First-principles data

Formula, Symmetry, Theory, Result
As3SY4, "I4/mmm, #139", DFT-r2SCAN, mean Bader effective charge Q_B of Y 1.81 e; mean Bader effective charge Q_B of As -1.90 e; mean Bader effective charge Q_B of S -1.56 e
TiCrCo, Imma, DFT-r2SCAN, mean Bader effective charge Q_B of Ti 1.31 e; mean Bader effective charge Q_B of Cr -0.17 e; mean Bader effective charge Q_B of Co -1.13 e